Calculated properties

- Na2Mg2PSb (P4mm): PBEsol directional harmonic mean hole mass ⟨1/m_h*⟩⁻¹ 0.465 m0, Voigt–Reuss–Hill shear modulus 19.55 GPa, isotropic Young's modulus in the Voigt–Reuss–Hill (VRH) scheme 49.08 GPa, C11 74.87 GPa, C12 6.93 GPa
- AsSeCl (P21/m): r2SCAN directional harmonic mean hole mass ⟨1/m_h*⟩⁻¹ 1.143 m0
- trigonal FeLiO6Cl (P312, #149): LDA+U directional harmonic mean hole mass ⟨1/m_h*⟩⁻¹ 1.560 m0, highest spin moment of any atom 1.906 Bohr magnetons
- monoclinic Pb4AtI7 (Cm, #8): r2SCAN+rVV10 directional harmonic mean hole mass ⟨1/m_h*⟩⁻¹ 0.877 m0, highest Gamma-point phonon wavenumber of the calculated cell 125.3 cm^-1, mixing enthalpy with respect to P63mc PbAt2 and P63mc PbI2 0.262 meV per atom
- tetragonal MoNaLiO4 (I-4, #82): LDA (remark: doubtful) directional harmonic mean hole mass ⟨1/m_h*⟩⁻¹ 5.958 m0
- monoclinic Li2TeI4Br2 (C2, #5): r2SCAN+D3(BJ) directional harmonic mean hole mass ⟨1/m_h*⟩⁻¹ 0.765 m0, highest Gamma-point phonon wavenumber of the calculated cell 259.1 cm^-1, mixing enthalpy with respect to P-31m Li2TeI6 and P-31m Li2TeBr6 7.135 meV per atom
- cubic ScK2O6Cl (Fm-3m, #225): PBEsol (remark: doubtful) directional harmonic mean hole mass ⟨1/m_h*⟩⁻¹ 1.576 m0
- tetragonal ordered BeMg0.5Cd0.5Se2 (I-4, #82): LDA directional harmonic mean hole mass ⟨1/m_h*⟩⁻¹ 0.363 m0
- monoclinic CuAgSr2S4 (C2/m, #12): r2SCAN (remark: doubtful: the gap is so narrow that the bands may be inverted) directional harmonic mean hole mass ⟨1/m_h*⟩⁻¹ 0.786 m0
- trigonal AlGaBP3 (P3m1, #156): LDA directional harmonic mean hole mass ⟨1/m_h*⟩⁻¹ 0.268 m0
- rhombohedral RhKSe2 (R-3m, #166): TM directional harmonic mean hole mass ⟨1/m_h*⟩⁻¹ 1.273 m0
- CaCd2Zn2Te5 (Imm2): r2SCAN directional harmonic mean hole mass ⟨1/m_h*⟩⁻¹ 0.672 m0
- orthorhombic Al2PBi (Pmc21, #26): r2SCAN directional harmonic mean hole mass ⟨1/m_h*⟩⁻¹ 0.268 m0
- cubic Fe4VNb3Sb4 (P-43m, #215): r2SCAN directional harmonic mean hole mass ⟨1/m_h*⟩⁻¹ 0.955 m0, highest Gamma-point phonon wavenumber of the calculated cell 334.7 cm^-1, mixing enthalpy with respect to F-43m NbFeSb and F-43m VFeSb 10.22 meV per atom
- tetragonal AlB2N2P (I-4m2, #119): mBJ directional harmonic mean hole mass ⟨1/m_h*⟩⁻¹ 0.491 m0
- tetragonal GdSeF (P4/nmm, #129): r2SCAN+SOC directional harmonic mean hole mass ⟨1/m_h*⟩⁻¹ 0.370 m0, highest spin moment of any atom 6.700 Bohr magnetons, maximum on-site orbital magnetic moment (absolute value) 0.002 Bohr magnetons